monoclinic PrSmCl3 (space group C2/m); r2SCAN+rVV10; effective mass of holes at 4° to the a-axis: 1.6 m₀; mh* (∥ b): 1.8 m₀; effective mass of holes at 4° to the ab-plane normal: 12 m₀
Ag2Mn2TaS6 (space group C2/m); r2SCAN; Drude plasma frequency: 1.05 eV; root-mean-square Fermi velocity: 1.99 ×10⁵ m/s; ρ0 × λ: 96.5 ×10⁻¹⁶ Ω m²; ωp,min: 0.59 eV; largest principal plasma frequency: 1.41 eV; ρλ product along the best axis: 60.2 ×10⁻¹⁶ Ω m²
tetragonal Ac2ONI (space group I-4m2); r2SCAN+rVV10; E_f: -2.5 eV per atom
FeTaO4 (space group Cmm2); r2SCAN+U shifted to the HSE06 gap; photon energy hν at the 1 per micron onset of direct absorption: 3.71 eV; calculated absorption onset relative to the band gap: 0.33 eV; photon energy hν at the 10 per micron onset of direct absorption: 3.91 eV; optical absorption coefficient for vertical transitions at a wavelength of 589 nm: 0.00 per μm; photovoltaic efficiency limit of a 0.5 μm film from direct optical transitions: 0.5 %